{"formula": "a-Ga-Zn-O (cation ratio Ga:Zn = 1:5)", "case": "Zn atom (bonded to 4 O at 1.89 to 2.03 Å), quenched structure 3, no defects", "xc": "r²SCAN with semicore states", "remark": "such values missed their lab check; a learned potential made the glass; the sign means little, as η is near 1", "quadrupole coupling C_Q of ⁶⁷Zn [MHz]": 15.2}
{"formula": "a-In-Zn-O (cation ratio In:Zn = 1:5)", "case": "Zn atom (bonded to 4 O; 3.38 Å from the defect) at an O vacancy (charge +2; the missing O was bonded to 4 Zn; nearest metals Zn at 1.9 Å, Zn at 1.9 Å, Zn at 2.1 Å, Zn at 2.3 Å and Zn at 3.4 Å)", "xc": "r2SCAN meta-GGA", "remark": "such values missed their lab check; a learned potential made the glass; includes a lasting rearrangement of the glass", "quadrupole coupling C_Q of ⁶⁷Zn [MHz]": 19.0, "field-gradient asymmetry η": 0.29}